DFT results

Crystal & Symmetry & Theory & Shear modulus μ [GPa] & Tensile modulus [GPa] \\
\hline
tetragonal AlCaCeO4 & I4mm & r²SCAN+U & 91 & 232 \\
monoclinic Mg6S5Se & C2/m & r2SCAN & 55 & 134 \\
hexagonal B8Hf5Pb2 & P-6m2 & r2SCAN & 75 & 184 \\
BaAl2Se4 & I-4 & r²SCAN+rVV10 & 16 & 42 \\
tetragonal GeSbZr6 & P-4 & r2SCAN & 53 & 138 \\
triclinic Ba9Bi16O34Pb & P1 & r2SCAN & 18 & 46 \\
monoclinic AgInMgSe3 & Cm & r²SCAN+rVV10 & 13 & 37 \\
monoclinic BC7Na & Pm & r2SCAN & 78 & 190 \\
tetragonal Co5Ir13Mn2 & P4/mmm & r2SCAN & 167 & 419 \\
cubic BiCoZr & F-43m & r2SCAN & 70 & 178 \\
triclinic Ca8CoMn15P16 & P1 & r2SCAN & 46 & 112 \\
SnPBr & P41 & r²SCAN+rVV10 & 9 & 24 \\
rhombohedral CaIO6Rb3 & R-3c & r2SCAN & 25 & 63 \\
monoclinic Bi2HgO4 & P21/c & r²SCAN+rVV10 & 21 & 53 \\
B8 BeTe & - & r²SCAN+rVV10 & 17 & 48 \\
tetragonal F4PbSr & P4/mmm & r²SCAN+rVV10 & 30 & 79 \\